DFT results

GdCu4Ag (space group F-43m)
functional: r2SCAN
Gd-projected mean phonon frequency: 111 cm⁻¹
Cu-projected mean phonon frequency: 155 cm⁻¹
Ag-projected mean phonon frequency: 98 cm⁻¹

MgSiAsP (space group Cc)
functional: r2SCAN
Mg-projected mean phonon frequency: 242 cm⁻¹
Si-projected mean phonon frequency: 345 cm⁻¹
As-projected mean phonon frequency: 169 cm⁻¹
P-projected mean phonon frequency: 291 cm⁻¹

GeAsTe3 (space group P-31m)
functional: r2SCAN+rVV10
Ge-projected mean phonon frequency: 186 cm⁻¹
As-projected mean phonon frequency: 106 cm⁻¹
Te-projected mean phonon frequency: 92 cm⁻¹

Cu2TiSe3 (space group C2/m)
functional: r2SCAN
Cu-projected mean phonon frequency: 139 cm⁻¹
Ti-projected mean phonon frequency: 218 cm⁻¹
Se-projected mean phonon frequency: 157 cm⁻¹

Sr2AuP (space group P21/m)
functional: r2SCAN+rVV10
Sr-projected mean phonon frequency: 113 cm⁻¹
Au-projected mean phonon frequency: 62 cm⁻¹
P-projected mean phonon frequency: 181 cm⁻¹